## 2H-AlN, substitutional Pt on the Al site, charge +1, spin 1, about C3v symmetry, nucleus: Al with 4 N at 1.88 to 1.90 Å, 5.39 Å from the atom with the most spin, mean of 3 alike
PBEsol on HSE06 geometries results
remark: the isotropic part lacks core polarization
²⁷Al isotropic hyperfine coupling constant: -0.46 MHz
²⁷Al anisotropic hyperfine constant b (A∥ = a + 2b): 0.17 MHz

## theta-Al2O3, substitutional F on the O site neighboring substitutional Hf on the Al site, charge -1, spin 1/2, on the O site with 3 Al at a mean 1.83 Å and the Al site with 6 O at a mean 1.93 Å, about C1 symmetry, nucleus: Al with 5 O at 1.85 to 2.03 Å, 2.86 Å from the atom with the most spin
r2SCAN on HSE06 geometries results
remark: the isotropic part lacks core polarization
²⁷Al isotropic hyperfine coupling constant: 276 MHz
²⁷Al anisotropic hyperfine constant b (A∥ = a + 2b): 15.2 MHz